r2SCAN predicts that an O atom (bonded to 1 In, 1 Ga and 1 Zn; 3.80 Å from the defect) at interstitial H (charge -1; as a hydroxyl; nearest metals Zn at 2.5 Å, Zn at 2.6 Å, Ga at 2.7 Å, Zn at 2.8 Å and Ga at 3.2 Å) in melt-quenched amorphous InGaZnO4 (quench rate 3 K/ps) (remark: not checked against measurements; a learned potential made the glass; metals trap two of the electrons, and in HSE06 such forms are almost never as stable as charge +1; includes a lasting rearrangement of the glass; without the cell's charged background, about 0.2 eV higher per unit of positive charge; with the core hole its sign may differ) has an initial-state O 1s binding-energy shift (relative to its element's mean in the defect-free film) of -0.34 eV and an initial-state O 1s binding-energy shift (relative to the same atom without the defect) of 0.08 eV.
rev-vdW-DF2//r2SCAN+rVV10 predicts that RuO4 adsorbed on a full inhibitor layer of 1,3-dimethylimidazol-2-ylidene (bound by IMe + H* → C5H9N2*; 0.7 per nm²) on non-crystalline SiO2 with 4.1 surface OH groups per square nanometer (slab cell with a surface area of 1.45 nm²) (remark: not checked against measurements; one patch of a glass that a learned potential made; the slab has a lower form) has a molecular adsorption energy (negative if bound) of -0.52 eV.
r2SCAN on r2SCAN+rVV10 geometries predicts that intact adsorbed HfCl4 on non-crystalline HfO2 carrying 6.7 OH per nm² of surface (0.84 nm⁻² coverage) (remark: one small patch, and a learned potential made the glass) has a shift of the vacuum level by the adsorbate (relative to the adsorbate-free surface) of 1.40 eV.